First-principles data

crystal	symmetry	system	method	remark	result
bare Mo(110)	-	band of the C-H stretch of CH2 bonded to C and three Mo (the lower in wavenumber of 2 such; one mode per cell) at the reacting site after the step Et* → CH2=CH2* + H* (earlier: Et is adsorbed alone), 1.1 nm² cell	r2SCAN+rVV10	such values missed their lab check in r2SCAN+rVV10; the product may have lower forms	ν̃_harm 2476 1/cm; anharmonic vibrational frequency in the Morse approximation 2339 1/cm; harmonic frequency ω of the deuterated analog (D for H) 1813 1/cm
Pbcn Hf$_{0.5}$Zr$_{0.5}$O$_{2}$ (101) slab in vacuum (8 cation layers)	-	Miller indices referred to a 4.9 × 5.7 × 5.2 Å cell, alternating Hf and Zr planes, 2 H$_{2}$O adsorbed per 41 Å² cell on each surface	r2SCAN+rVV10	the same calculation in HSE06 missed its lab check; it may have no barrier to the lower form; sensitive to the arrangement of H; only metastable; the k-mesh can miss a band edge	bulk-based ionization potential (IP) of the surface with higher E$_{vac}$ 7.03 eV; IP (bulk VBM, lower-vacuum-level side) 6.91 eV
N on O's site near the interface of amorphous Al2O3 on amorphous InGaZn4O7	-	2.3 Å into the amorphous Al2O3 from interface 1, at a site bonded to 4 Al	HSE06	one site in one model; includes a wider rearrangement of the stack; not converged with the cell's size; this method missed its lab check	E$_{t}$ − E$_{v}$ (+4/0), a-InGaZn$_{4}$O$_{7}$ 1.86 eV; E$_{CBM}$(a-InGaZn$_{4}$O$_{7}$) − ε(+4/0) 0.62 eV; E$_{t}$ − E$_{v}$ (+4/0), a-Al$_{2}$O$_{3}$ 1.83 eV; E$_{CBM}$(a-Al$_{2}$O$_{3}$) − ε(+4/0) 3.60 eV
ligand-exchange pathway from Sn(C$_{2}$H$_{5}$)Cl + Zn(C$_{2}$H$_{5}$)$_{2}$ to Sn(C$_{2}$H$_{5}$)$_{2}$ + Zn(C$_{2}$H$_{5}$)Cl in the gas phase	-	-	PW6B95-D3(BJ)//ωB97X-D3(BJ)	not checked against measurements	enthalpy of reaction at 298 K 0.6 kJ/mol
amorphous In-Ga-Zn oxide (In:Ga:Zn = 1:4:1)	-	Ga atom (bonded to 5 O; to 6 O without the defect; 2.07 Å from the defect) at an O vacancy (charge +2; the missing O was bonded to 1 In and 3 Ga; nearest metals Ga at 2.1 Å, Ga at 2.2 Å, Ga at 2.3 Å, In at 2.5 Å and Ga at 3.1 Å)	r²SCAN	such values missed their lab check; a learned potential made the glass; includes a lasting rearrangement of the glass	nuclear quadrupole coupling constant C_Q of ⁷¹Ga -16.8 MHz; quadrupole asymmetry parameter η 0.63
Ni at the Σ9 (111)/(-1-15)[1-10] asymmetric tilt grain boundary in fcc Cu	-	segregant areal density 1.0 nm^-2	r²SCAN	this method missed its lab check; a lower structure may exist; the solute's site lies off the boundary plane	solute segregation energy from its most stable site in bulk Cu to the most favourable segregation site (negative for exothermic segregation) 0.00 eV
5-layer MoSe$_{2}$ in AbA CaC BcB CaC AbA stacking	-	site letters run upward through the stack, cations lowercase and anions uppercase	rev-vdW-DF2	not checked against measurements; sensitive to the choice of valence shells	binding energy per pair of adjacent layers 22.60 meV Å⁻²
HfO2	Pca21	In on Hf's site, charge +1, spin 1, about C1 symmetry, nucleus: O with 2 Hf at 2.12 to 2.18 Å, 1 In at 2.33 Å and 1 O at 2.42 Å, with the most spin	HSE06	a lower, rearranged state exists; the electron may be partly the host's own	¹⁷O A-tensor eigenvalue of smallest magnitude 30.8 MHz; intermediate-magnitude principal value of the ¹⁷O hyperfine tensor 32.5 MHz; ¹⁷O principal hyperfine coupling constant (largest in magnitude) -134 MHz; core-polarization contribution to the ¹⁷O isotropic hyperfine coupling constant 47.6 MHz
non-crystalline In-Ga oxide of metal composition In:Ga = 1:5	-	O atom (bonded to 1 In and 3 Ga; 2.31 Å from the defect) at an O vacancy (charge +2; the missing O was bonded to 1 In and 2 Ga; nearest metals Ga at 2.1 Å, Ga at 2.3 Å, In at 2.4 Å, Ga at 3.1 Å and Ga at 3.2 Å)	HSE06 on r2SCAN geometries	such values missed their lab check; a learned potential made the glass; includes a lasting rearrangement of the glass	¹⁷O QCC (C_Q) 4.57 MHz
(110) face of AlAs, otherwise bare	-	reaction Cl* + H* → HCl(g) (recombinative desorption) at two bonded surface atoms (Al-Cl and As-H), A$_{cell}$ = 1.36 nm²	rev-vdW-DF2//r2SCAN+rVV10	not checked against measurements	reaction energy ΔE with the products at infinite separation 1.66 eV; reaction energy to the bound products, pre-desorption 1.30 eV; gaseous product desorption energy 0.37 eV
ZnF$_{2}$ surface with (110) orientation	-	ligand transfer F* + SOCl2 → Cl* + SOFCl, which hands Cl to a top Zn atom (originally bonded to 5 F), 1.65 nm² slab cell	r2SCAN+rVV10	-	r(Cl-Zn) at the TS, bond formed 2.25 angstrom; r(S-F) at the TS, bond formed 2.02 angstrom; r(S-Cl) at the TS, bond broken 2.72 angstrom; lower-bound estimate of the imaginary harmonic frequency at the transition state 65 1/cm
Pca2₁ HfO$_{2}$ with 12.5% Gd on cation sites, compensated by vacancies on 3.12% of O sites	-	+2% biaxially strained (001) film, disorder represented by a single Hf$_{28}$Gd$_{4}$O$_{62}$ SQS, concerted polarization flip via Pbcm as the oxygens pass between cations from one side of their plane to the other	r2SCAN+rVV10	this method missed its lab check; real films switch at far lower fields	forward-switching intrinsic E$_{c}$, from the steepest gradient of the energy–polarization path 17.2 MV/cm; intrinsic coercive field from max. dE/dP along the path, backward switching 28.7 MV/cm